Computed values

We ran PBEsol on Be substituting for Si in Bi4Si3O12 (space group I-43d) (1 in 6) (remark: doubtful) and found that its ΔE_sub is 5.53 eV.
We ran HSE06+D3(BJ) on an atomically thin sheet of tetragonal TaSiTe (space group P4/nmm) (1 monolayer) and found that its work function is 4.24 eV.
We ran PBEsol on monoclinic La₃NPBi (space group P2₁/m) and found that its Debye temperature (elastic) is 210.3 K.
We ran r2SCAN on the (112̄0) surface plane of rhombohedral cesium zinc arsenide (Cs₄ZnAs₂) (space group R3̄m) (6.2-Å-thick slab) and found that its surface energy is 0.18 J/m2.
When Pb(Si) in cubic Si (space group Ia3̄) (1 out of 64) is calculated with r2SCAN, the lattice parameter a is 6.672 Å, the average distance from the impurity site to the 4 nearest atoms is 2.640 Å and the relative change in volume per atom is 1.110 %.
We ran rev-vdW-DF2 on the (100) surface plane of tetragonal Ca₂Pd₂Bi intermetallic (space group P4/mbm) (7.8-Å-thick slab) (remark: doubtful: it includes the strain energy of another functional's geometry) and found that its surface energy is 0.96 J/m2.
When monoclinic Mn₂Co₈AlIn₅ intermetallic (space group P2/m) is calculated with r2SCAN, the heat of formation is 0.04 eV/atom.
When Ga substituting for In in Zr5InPb3 (space group P63/mcm) (1 in 4) is calculated with r2SCAN+rVV10 (remark: doubtful: it includes the strain energy of another functional's geometry), the ΔE_sub is -0.93 eV.